Simulation summary

compound & space group & system & theory & remark & result \\
\hline
Zr3C & C2/m & - & HSE06 & - & electronic density of states near the Fermi level (within about 0.4 eV) 0.625 states/eV per atom \\
Ga2B6N5P3 & P3m1 & - & M06 & - & theoretical band gap 2.13 eV \\
RaAl2H6 & R3m & - & PET-MAD-S 1.6 (machine-learned potential) & without LO-TO splitting & highest-frequency Γ mode without LO–TO splitting 1761 1/cm \\
MnCu2SnTe3Se & Cm & on the lattice of MgCu2SnTe3Se & HSEsol & - & net spin moment 0.62 μB/atom \\
PbGe2Si5 & I-42m & - & PET-OMAD-S (machine-learned potential) & - & K_0 71 GPa \\
Rb2HgTe & Fm-3m & on the lattice of K2HgTe & DSH & - & theoretical smallest direct gap 2.987 eV \\
Sr4As2O & I4mm & - & SevenNet-l3i5 (machine-learned potential) & - & E_f -1.62 eV atom⁻¹ \\
InSbGeTe4 & R3m & - & HSEsol+SOC & - & theoretical smallest direct gap 0.470 eV \\